First-principles data

compound  space group  case  method  result  lab value
Mn5Si2  P41212  -  r²SCAN  ρ_calc 6.14 g/cm³; energy relative to competing phases 74 meV atom⁻¹; cohesive energy 3.88 eV per atom; D(EF) 0.62 per eV per atom  density 6.353 g/cm³ (low-temperature, Mn5Si2 type)
W2Be3Si  Cmcm  (100) surface  r²SCAN  surface energy σ 2.52 J/m2  -